Simulation summary

Calculations on Cs₅Cd₂F₉ [I4/mmm] with PBE0 yield an E_g^PBE0 of 6.89 eV.
With DFT (r2SCAN), we obtain for YMnCu [Imma] a heat of formation of -0.13 eV/atom.
Calculations on CsNaPb₂Se₃ [P1̄] with r²SCAN+rVV10 yield a heat of formation of -0.93 eV/atom.
Calculations on MoSI [C2/m] with r²SCAN+rVV10 yield a volume per atom of 31.5 A^3/atom.
With r²SCAN+rVV10, we obtain for CaIBr [I4/m] a heat of formation of -2.05 eV/atom.
With DFT-PBE, we obtain for Sr₂RhH₅ [I4mm] a net spin moment of 0.00 μ_B/atom.
With r²SCAN+U, we obtain for AgMnO₂ [C2/m] a density ρ of 6.55 g/cm³, a decomposition energy ΔE_d (compound minus competing phases) of 69 meV atom⁻¹ and a Fermi-level density of states of 0.44 per eV per atom.
Calculations on K₂MgSn [Cmcm] with DFT (r2SCAN) yield a volume per atom of 39.1 A^3/atom.
With r²SCAN+U, we obtain for CoMnI₄ [P222₁] a maximum altermagnetic spin splitting of 0.14 eV, a mean altermagnetic band splitting of 0.016 eV and an energy gain of the most stable altermagnetic configuration over the lowest non-altermagnetic one of 6.8 meV per magnetic atom.
Calculations on CeRu₆B₄ [P6̄] with DFT (r2SCAN) yield a volume per atom of 12.3 A^3/atom.
Calculations on Ba₂SrSi₃O₉ [C2/c] with DFT (r2SCAN) yield a heat of formation of -3.24 eV/atom.
Calculations on LaOsC₂ [Cc] with DFT (r2SCAN) yield a density ρ of 9.72 g/cm³, a decomposition energy ΔE_d (compound minus competing phases) of 132 meV atom⁻¹, a cohesive energy of 6.97 eV/atom and a Fermi-level density of states of 0.28 per eV per atom.
Calculations on Li₂AgAsSe₄ [Pmn2₁] with hybrid DFT (HSE06) yield a theoretical minimum direct band gap of 2.07 eV.
With DFT-PBE, we obtain for CrMn₂C [Pnma] a volume per atom of 9.3 A^3/atom.
With hybrid DFT (HSE06), we obtain for tridymite-type AlPO₄ [P6₃mc] a theoretical bandgap of 7.13 eV. Measurements on AlPO4 (phase not stated) find an optical gap of 8.1 eV.
With DFT (r2SCAN), we obtain for Y₅Pt₂Bi [I4/mcm] a volume per atom of 26.2 A^3/atom.